Calculations on LiCoAl2 in Fm-3m with PW91 yield a cell volume per atom of 12.7 A^3/atom. With PBE, we obtain for orthorhombic calcium lead titanium oxide (CaPbTi2O6) in Pmm2, No. 25 (on the lattice of SrPbTi2O6) (remark: without LO-TO splitting) a highest phonon wavenumber at q = 0 (without LO–TO splitting) of 759 cm⁻¹. Calculations on hexagonal scandium gold germanide (ScAuGe) in P6_3mc, No. 186 (+2% biaxial strain in the (11-20) plane) with r²SCAN yield an elastic strain energy of 6.704 meV per atom and a mean in-plane stress σ∥ (positive = tensile) of 2.851 GPa. Calculations on BN in P63/mmc (+2% biaxial strain in the (0001) plane) with rVV10 yield an elastic strain energy of 22.78 meV per atom and a mean in-plane stress σ∥ (positive = tensile) of 18.96 GPa.